Simulation summary

According to Boltzmann equation in r²SCAN, chalcopyrite copper gallium telluride has a fractional contribution of intermode tunnelling to κph at T = 300 K from the phonon Boltzmann equation in r2SCAN of 1.25 %, a ratio of largest to smallest principal lattice thermal conductivity at 300 K from the phonon Boltzmann equation at the r²SCAN level of 1.00, a minimum principal component of κph(300 K) from the BTE at the r²SCAN level of 11.74 W/(m·K), an average frequency-normalised phonon linewidth at 300 K (Boltzmann transport, r2SCAN) of 1.01 % and a Tr(κL)/3 at 300 K from DFT (r2SCAN) and the Boltzmann transport equation of 11.75 W/(m·K). In experiments on it, the thermal conductivity is 0.064 W/(cm K) (chalcopyrite). At the Boltzmann equation in r²SCAN level, CuGaSnSe₄ in I4̄, tetragonal shows a fractional contribution of intermode tunnelling to κph at T = 300 K from the phonon Boltzmann equation in r2SCAN of 1.05 %, a ratio of largest to smallest principal lattice thermal conductivity at 300 K from the phonon Boltzmann equation at the r²SCAN level of 1.23, a minimum principal component of κph(300 K) from the BTE at the r²SCAN level of 4.95 W/(m·K), an average frequency-normalised phonon linewidth at 300 K (Boltzmann transport, r2SCAN) of 1.33 % and a Tr(κL)/3 at 300 K from DFT (r2SCAN) and the Boltzmann transport equation of 5.32 W/(m·K). According to Boltzmann equation in r²SCAN+rVV10, KSrVO₄ (potassium strontium vanadate) in P2₁2₁2₁, orthorhombic has a fractional contribution of intermode tunnelling to κph at T = 300 K from the phonon Boltzmann equation in r2SCAN of 25.66 %, a ratio of largest to smallest principal lattice thermal conductivity at 300 K from the phonon Boltzmann equation at the r²SCAN level of 1.20, a minimum principal component of κph(300 K) from the BTE at the r²SCAN level of 1.60 W/(m·K), an average frequency-normalised phonon linewidth at 300 K (Boltzmann transport, r2SCAN) of 2.98 % and an average κ_lat (r2SCAN+vdW, 300 K) of 1.71 W/(m·K). At the Boltzmann equation in r²SCAN level, Y₄SnN₃ in P6₃/mmc, hexagonal shows a fractional contribution of intermode tunnelling to κph at T = 300 K from the phonon Boltzmann equation in r2SCAN of 2.54 % and a mean phonon Γ/ω (r2SCAN, 300 K) of 1.2 %. At the Boltzmann equation in r²SCAN level, BaLa₄Cu₄FeO₁₃ in P4/m, tetragonal shows a fractional contribution of intermode tunnelling to κph at T = 300 K from the phonon Boltzmann equation in r2SCAN of 20.78 % and an average frequency-normalised phonon linewidth at 300 K (Boltzmann transport, r2SCAN) of 3.66 %. At the Boltzmann equation in r²SCAN level, defect chalcopyrite zinc thiogallate shows a fractional contribution of intermode tunnelling to κph at T = 300 K from the phonon Boltzmann equation in r2SCAN of 0.45 %, a ratio of largest to smallest principal lattice thermal conductivity at 300 K from the phonon Boltzmann equation at the r²SCAN level of 1.33, a minimum principal component of κph(300 K) from the BTE at the r²SCAN level of 13.67 W/(m·K), an average frequency-normalised phonon linewidth at 300 K (Boltzmann transport, r2SCAN) of 0.85 %, a Tr(κL)/3 at 300 K from DFT (r2SCAN) and the Boltzmann transport equation of 15.19 W/(m·K) and a r²SCAN κl,avg at T = 300 K and grain size d = 20 nm of 2.58 W/(m·K). At the Boltzmann equation in r²SCAN level, dolomite calcium magnesium carbonate in R3̄, rhombohedral shows a fractional contribution of intermode tunnelling to κph at T = 300 K from the phonon Boltzmann equation in r2SCAN of 5.02 %, a ratio of largest to smallest principal lattice thermal conductivity at 300 K from the phonon Boltzmann equation at the r²SCAN level of 1.23, a lowest directional κL at 300 K (r2SCAN) of 6.23 W/(m·K), an average frequency-normalised phonon linewidth at 300 K (Boltzmann transport, r2SCAN) of 1.79 % and a Tr(κL)/3 at 300 K from DFT (r2SCAN) and the Boltzmann transport equation of 7.18 W/(m·K). In the lab, it shows a thermal conductivity of 5.5 W/(m K) (dolomite). According to Boltzmann equation in r²SCAN, Ga2GeO5 in Pnnm has a fractional contribution of intermode tunnelling to κph at T = 300 K from the phonon Boltzmann equation in r2SCAN of 18.95 %, a ratio of largest to smallest principal lattice thermal conductivity at 300 K from the phonon Boltzmann equation at the r²SCAN level of 1.38, a minimum principal component of κph(300 K) from the BTE at the r²SCAN level of 2.52 W/(m·K), a mean phonon Γ/ω (r2SCAN, 300 K) of 3.3 % and a lattice thermal conductivity (κxx + κyy + κzz)/3 at 300 K in r2SCAN of 3.11 W/(m·K).